diamond-cubic germanium in Fd-3m, complex formed by substitutional In and substitutional S, at the measured lattice, charge 0, spin 1/2, about C3v symmetry, nucleus: Ge with 4 Ge at 2.45 to 2.46 Å, 9.8 Å from the atom with the most spin, mean of 3 alike; hybrid DFT (HSE06) (remark: the cell is far too small for this state; sensitive to the k-mesh; rough, as it's sensitive to the k-mesh; the isotropic part lacks core polarization); principal HFCC A(⁷³Ge), smallest in magnitude -6.12 MHz; ⁷³Ge principal hyperfine coupling constant of intermediate magnitude -6.13 MHz; germanium-73 hyperfine interaction along the principal axis of strongest coupling -6.38 MHz